Computed values

When an In atom (bonded to 5 O; 3.71 Å from the defect) at interstitial H (charge -1; as H on metal; nearest metals Zn at 1.6 Å, In at 1.9 Å, Ga at 2.8 Å, In at 2.9 Å and Ga at 3.0 Å) in a-InGaZnO (In:Ga:Zn = 4:1:1) is calculated with r²SCAN (remark: not checked against measurements; a learned potential made the glass; usually not the lowest form at this charge; includes a lasting rearrangement of the glass; without the cell's charged background, about 0.2 eV higher per unit of positive charge; with the core hole its sign may differ), the initial-state contribution to the In 1s binding energy shift from the average over In atoms in the defect-free film is -0.01 eV and the initial-state contribution to the In 1s binding energy shift, referenced to the same atom with no defect present is -0.10 eV.
When an In atom (neighbours O at 2.12, 2.17, 2.18 and 2.20 Å; H at 1.86 Å; nearest metal Zn at 3.17 Å; 1.86 Å from the defect) at an O vacancy with one H 2.0 Å away (charge -1; as H on metal; the missing O was bonded to 1 In, 1 Ga and 1 Zn; the metals nearest to the vacant site are Zn at 1.6 Å, Ga at 1.7 Å, In at 2.3 Å, Zn at 3.4 Å and In at 3.4 Å) in a-InGaZnO (In:Ga:Zn = 5:1:6) is calculated with r²SCAN (remark: not checked against measurements; a learned potential made the glass; it may ionize in a larger cell; metals trap two of the electrons, and in HSE06 such forms are almost never as stable as charge +1; without the cell's charged background, about 0.2 eV higher per unit of positive charge; with the core hole its sign may differ), the initial-state contribution to the In 1s binding energy shift from the average over In atoms in the defect-free film is 0.24 eV and the initial-state contribution to the In 1s binding energy shift, referenced to the same atom with no defect present is -0.11 eV.